DFT results

SiO2/Al0.25Ga0.75N (polar faces), Ga atom (bonded to 3 N at 2.01 to 2.03 Å; 0.0 Å from the defect's centre; 0.5 Å into the Al0.25Ga0.75N from the interface at the metal face (0001) of Al0.25Ga0.75N) at a Ga dangling bond (backed by three N) (charge 0; spin moment 1 μB; 0.5 Å into the Al0.25Ga0.75N from the interface at the metal face (0001) of Al0.25Ga0.75N) in a stack by PBEsol ΔSCF on HSE06 geometries (remark: atoms' shifts narrowly missed their lab check; one small model of the interface; the mean of any spin-split line) -> core-level Ga 2p binding-energy shift (relative to the mean line inside the Al0.25Ga0.75N without the defect) -0.22 eV
Ir(acac)3 adsorbed on Ir(211) precovered with 5.5 CH3 per nm², 1.82 nm² cell, acac: acetylacetonate by rev-vdW-DF2 -> net Bader charge on the adsorbate -0.03 e, work function change on adsorption -1.02 eV, highest harmonic wavenumber of the adsorbate 3111 cm-1
monoclinic hafnium(IV) oxide, substitutional W impurity at the Hf site paired with a substitutional Si impurity at the Hf site, overall spin moment 1 μB when the defect charge is +1, 2 μB when it is 0, metastable arrangement when it is 0 by HISS (remark: the host also self-traps holes; such values missed their lab check) -> vertical emission energy if radiative (hole capture at charge 0) 3.39 eV, vertical photoionization energy (hole release from charge +1) 5.53 eV
quartz (silicon(IV) oxide) [P3_221, no. 154], substitutional Ge impurity at the Si site paired with a substitutional F impurity at the O site, charge-state-specific ground-state geometry by DD-r²SCAN (remark: not checked against measurements) -> relaxation volume (charge +1, Fermi level at the valence band top) -1.5 Å³, relaxation volume (charge +1, Fermi level at the conduction band bottom) 19.2 Å³, slope of the formation energy with tensile biaxial strain in the (001) plane (charge +1, Fermi level at the valence band top) 12 meV/%, slope of the formation energy with tensile strain under uniaxial stress along [100] (charge +1, Fermi level at the valence band top, minimum over orientations) -6 meV/%, slope of the formation energy with tensile strain under uniaxial stress along [100] (charge +1, Fermi level at the valence band top, maximum over orientations) 16 meV/%